DFT results

Formula & Symmetry & Case & Method & Remark & Result \\
\hline
one O2 molecule on free-standing monolayer h-BN with a six-atom hole (one ring) whose 6 rim atoms each carry one H & - & in its physisorption well & rev-vdW-DF2 on r²SCAN+rVV10 geometries & the molecule can also react with the sheet & total magnetic moment 2 Bohr magnetons \\
unsupported (100) nanosheet comprising 6 cationic layers of orthorhombic Pca21-ZrO$_{2}$ & - & polar along c, each face carrying 2 NH$_{3}$ per 26 Å² surface cell & r²SCAN+rVV10 & the same calculation in HSE06 missed its lab check; sensitive to the arrangement of H; the k-mesh can miss a band edge & ionisation energy I from bulk E$_{v}$ (mean of top and bottom faces) 4.31 eV \\
Σ27 (115)[1-10] symmetric tilt grain boundary in diamond-cubic Ge & - & - & DFT (r2SCAN) & not checked against measurements & ideal work of separation referenced to relaxed pristine surfaces 2.21 J/m2; bulk W$_{sep}$ on the GB planes 2.64 J/m2 \\
hydroxylated monoclinic HfO2(-111), with 2.3 terminal OH and 2.3 bridging OH per nm² & - & reaction O-H* + MoO2Cl2 → O-MoO2Cl* + HCl, 1.31 nm² cell, gas at 10 Pa & transition-state theory on ωB97M-V//r²SCAN+rVV10 & r2SCAN+rVV10 missed its lab check on sticking probabilities; a lower path may exist; with estimated vibrations & Arrhenius activation energy of the surface reaction starting from the adsorbed state at 250 °C 0.75 eV; log10 of the forward rate constant from the adsorbed state (s⁻¹) at 250 °C 7.0; log10 of the reverse rate constant in s⁻¹ at 250 °C 8.2; log10 of the reaction probability per surface collision at 250 °C 0.0 \\
amorphous InGaZnO_x (In/Ga/Zn molar ratio 1/1/2) & - & O atom (neighbours Zn at 1.95 Å (which has 4 O), Zn at 1.99 Å (5 O), Zn at 2.06 Å (5 O), In at 2.16 Å (6 O)), quenched structure 6, no defects & LAK ΔSCF on r²SCAN geometries & not checked against measurements; a learned potential made the glass & O 1s BE shift vs. mean O BE of the defect-free film -0.44 eV \\
AlOF in amorphous form & - & reaction AlH* + F* + SiH4(g) → AlH2* + SiH3F(g) at a top Al atom (originally bonded to 4 F and 2 O), 1.39 nm² supercell with the surface rebuilt & r²SCAN+rVV10 & not checked against measurements; a state may be metastable; one site of one small amorphous model & reaction energy for uptake of the ligand 1.09 eV \\
ordered Hf$_{0.5}$Zr$_{0.5}$O$_{2}$ & Pc & $\mathrm{C_{O}}$ center, polar orthorhombic phase, Hf and Zr in alternate (001) planes, charge +3, spin 1/2, on the O site with 2 Hf and 2 Zr at a mean 2.19 Å, about C1 symmetry, nucleus: O with 2 Zr at 2.12 to 2.30 Å and 2 Hf at 2.12 to 2.33 Å, 2.76 Å from the atom with the most spin & hybrid DFT (HSE06) & the sign means little, as η is near 1 & eQV_zz/h at the ¹⁷O nucleus 0.75 MHz; EFG asymmetry (V$_{xx}$ − V$_{yy}$)/V$_{zz}$ 0.96 \\
bare Ru(0001) & - & reaction Ru(tmm)(CO)3 → Ru(tmm)(CO)2* + CO* (Ru(tmm)(CO)3 = tricarbonyl(trimethylenemethane)ruthenium) at a full inhibitor layer of acetylacetone (enol) (bound by Hacac → C5H7O2* + ½ H2; 2.5 per nm²), 1.57 nm² cell & r²SCAN+rVV10 & not checked against measurements; the inhibitors move aside, over an unknown barrier; the top may be a constrained point on the way into the layer & E$_{TS}$ relative to the separated reactants 0.29 eV; ΔE‡ shift of the TS level by the inhibitor (inhibited − uninhibited, best site on each) 4.23 eV \\
reaction Ni(CH2CHCH)(Cp)* → Ni(Cp)* + CH2CHCH* on Ni/Si-terminated NiSi(111) & - & - & r²SCAN+rVV10//rev-vdW-DF2 & this method puts whole depositions too far uphill & reaction energy with each species adsorbed separately -0.81 eV \\
gaseous POI2 & - & name: diiodooxophosphorus & binary-encounter-Bethe (BEB) theory on Hartree-Fock orbitals with an ωB97M-V threshold & not checked against measurements & total electron impact ionisation cross-section at 10 eV 0.114 Å²; total electron impact ionisation cross-section at 12 eV 0.897 Å²; total electron impact ionisation cross-section at 15 eV 3.12 Å²; total electron impact ionisation cross-section at 20 eV 6.44 Å²; total electron impact ionisation cross-section at 30 eV 10.5 Å²; total electron impact ionisation cross-section at 50 eV 13.3 Å² \\
amorphous InGaZnO_x (In/Ga/Zn molar ratio 1/3/6) & - & Zn atom (bonded to 4 O; to 5 O without the defect; 3.94 Å from the defect) at interstitial H (charge -1; as H on metal; nearest metals Zn at 1.7 Å, In at 1.8 Å, In at 2.7 Å, Zn at 3.3 Å and In at 3.4 Å) & LAK on r²SCAN geometries & such values missed their lab check; a learned potential made the glass; usually not the lowest form at this charge; the sign means little, as η is near 1 & ⁶⁷Zn C_Q 18.1 MHz \\
bare, unpassivated (110) NiAl & - & C atom (bonded to H and C, and to Al and 2 Ni of the surface; one of 2 alike) of intact adsorbed C2H2, at a coverage of 1.08/nm² & r²SCAN ΔSCF on r²SCAN+rVV10 geometries & not checked against measurements & C 1s core-level shift relative to C bonded to H and C in gas-phase C$_{2}$H$_{2}$ (adsorbate-free surface's work function added) -3.04 eV; initial-state part of the C 1s shift (relative to C bonded to H and C in gaseous C2H2, after adding the adsorbate-free surface's work function) 1.22 eV; final-state (screening) part of the C 1s shift (relative to C bonded to H and C in gaseous C2H2, after adding the adsorbate-free surface's work function) -4.26 eV \\
HfO$_{2}$:(Y,Nb) in the polar Pca2₁ phase, on 6.25% and 6.25% of cation sites respectively & - & (001) film, 0% epitaxial strain, one Hf$_{28}$Y$_{2}$Nb$_{2}$O$_{64}$ SQS supercell & r²SCAN+rVV10 & - & mean Born effective charge on Y atoms 4.01 e; mean Born effective charge on Hf atoms 5.23 e; mean Born effective charge on Nb atoms 6.16 e; mean Born effective charge on O atoms -2.60 e \\
a-InGaZnO$_{4}$ (cooling rate 270 K/ps) & - & O atom (bonded to 1 In and 2 Zn; 2.87 Å from the defect) at an O vacancy (charge +2; the missing O was bonded to 1 In, 1 Ga and 1 Zn; nearest metals Zn at 2.1 Å, In at 2.5 Å, Ga at 3.0 Å, Ga at 3.1 Å and Ga at 3.5 Å) & LAK on r²SCAN geometries & such values missed their lab check; a learned potential made the glass & C_Q(¹⁷O) -2.56 MHz \\
pristine (111) face of Cu$_{2}$O & - & ordered monolayer of the amine C6H7N (R-NH2 → RNH2*, R = phenyl), areal density 4.84 nm⁻², 3-molecule supercell & rev-vdW-DF2 & this kind of calculation missed its lab check; a non-stoichiometric surface may be more stable; not every molecule is bonded to the surface; includes a rearrangement of the surface & height of the monolayer's topmost atom above that of the uncoated surface, excluding hydrogen atoms 5.3 Å \\
a C vacancy near the interface of SiO2 on the polar faces of 4H-SiC & - & 1.3 Å into the 4H-SiC from interface 1, the Si face, (0001), of 4H-SiC against SiO2, at a site bonded to 4 Si & TASK & one site in one model; includes a wider rearrangement of the stack; the same calculation in HSE06 missed its lab check & thermodynamic transition level ε(0/-2) relative to the 4H-SiC valence band maximum 2.41 eV \\